Calculated properties

HfZrO₄ in Pc, N dopant on an O site, polar orthorhombic phase, Hf and Zr in alternate (001) planes, charge -1, on the O site with 2 Hf at 2.12 to 2.24 Å and 2 Zr at 2.15 to 2.26 Å, atom: O with 2 Hf at 2.10 to 2.12 Å and 1 Zr at 2.14 Å, 4.2 Å from the defect
functional: r²SCAN
O Bader charge q (ground state): -1.33 e
change in O Bader charge relative to the perfect crystal: -0.01 e

gaseous MoCl4(thf)2, thf: tetrahydrofuran
functional: PBE0-D3(BJ)
total dipole moment: 0.01 D
energy of the highest occupied molecular orbital: -6.14 eV
theoretical ε_LUMO − ε_HOMO: 2.59 eV
zero-point vibrational energy: 642.9 kJ/mol
S° at T = 298 K: 593 J/(mol K)
strongest IR band position (harmonic): 896 cm^-1

a-HfO₂ (6.7 OH/nm²), reaction O-H* + Hf(MeCp)2Me(OMe) → O-Hf(MeCp)2(OMe)* + CH4 (Hf(MeCp)2Me(OMe) = methoxo(methyl)bis(methylcyclopentadienyl)hafnium), 1.19 nm² slab cell, gas phase at 10 Pa
functional: transition-state theory on ωB97M-V//r2SCAN+rVV10
remark: not checked against measurements; one patch of a glass that a learned potential made; with estimated vibrations
activation energy from the local Arrhenius slope for gaseous product desorption at 250 °C: 0.33 eV
lg(k_des/s⁻¹) for gaseous product desorption, T = 250 °C: 12.6

Y₂Ni₂Ga in Immm, r²SCAN geometry, a < b < c setting
functional: HSE06
average carrier speed at the Fermi level: 5.93 ×10⁵ m/s